Compound, Functional, Remark, log10 of the forward reaction rate per site in s⁻¹ at unit coverages and 200 °C, log10 of the forward reaction rate per site in s⁻¹ at unit coverages and 300 °C, log10 of the forward reaction rate per site in s⁻¹ at unit coverages and 400 °C, "log10(k_rev/s⁻¹) at 300 °C, per site at unit coverages"
reaction Mo(OH)* + H* → Mo* + H2O* on Mo(110), harmonic transition-state theory on r2SCAN+rVV10//rev-vdW-DF2, "the same calculation in rev-vdW-DF2 missed its lab check on barriers; the saddle is only one stage's, and another may be higher; DFT didn't follow the whole path", -2.2, 0.6, 2.5, 10.2
step in which adsorbed C2H5 and adsorbed O react to give adsorbed C2H4 and adsorbed OH on Rh(211), harmonic transition-state theory on optB88-vdW//rev-vdW-DF2, the same calculation in rev-vdW-DF2 missed its lab check on barriers, 0.4, 2.5, 4.0, -1.6